Computed values

| Compound | Case | Method | Remark | Isotropic ¹¹⁵In hyperfine coupling [MHz] | Principal ¹¹⁵In hyperfine value (smallest in size) [MHz] | Principal ¹¹⁵In hyperfine value (middle in size) [MHz] | Principal ¹¹⁵In hyperfine value (largest in size) [MHz] |
|---|---|---|---|---|---|---|---|
| a-InGaZnO4 (low density, 4.75 g/cc) | In atom (neighbours O at 2.10, 2.20, 2.21 and 2.22 Å; nearest metal Ga at 3.07 Å; 3.54 Å from the defect) with the most spin in its sphere at interstitial H (charge 0; as a hydroxyl; nearest metals Ga at 2.4 Å, Zn at 2.6 Å, In at 2.7 Å, Ga at 3.2 Å and Zn at 3.2 Å) | r²SCAN | not checked against measurements; a learned potential made the glass; it may ionize in a larger cell; this method's Ga and In couplings were 30 to 70% too small in two measured radicals; the isotropic part lacks core polarization | 5851 | 5765 | 5768 | 6018 |